crystal & case & functional & remark & ¹⁷O C_Q [MHz] \\
\hline
amorphous InGaZnO4 of low density (5.53 g/cm³) & O atom (bonded to 3 In and 1 Zn; 3.91 Å from the defect) at an O vacancy (charge +2; the missing O was bonded to 2 In and 1 Ga; nearest metals In at 2.1 Å, In at 2.5 Å, Ga at 2.6 Å, Ga at 3.2 Å and Zn at 3.6 Å) & HSE06 on r2SCAN geometries & such values missed their lab check; a learned potential made the glass; includes a lasting rearrangement of the glass & 2.39 \\